r2SCAN+rVV10 gives a free-standing (11-20) film of 10 cation layers cut from wurtzite (P63mc) ZnO (with 1 NH3 taken up on each face per 29 Å² cell) (remark: the same calculation in HSE06 missed its lab check; sensitive to the arrangement of H; the k-mesh can miss a band edge) an ionisation energy (from the bulk band edge, mean of both faces) of 4.31 eV.
ωB97X-D3(BJ) gives the reactant complex of the gas-phase protolysis MoO2Br2 + (CH3)2NNH2 → MoO2(CH3N(CH3)NH)Br + HBr (singlet) an entropy at 298 K and 1 bar relative to the separated reactants of -188.9 J/(mol K) and a total Hirshfeld charge on the first reactant's atoms of -0.24 e.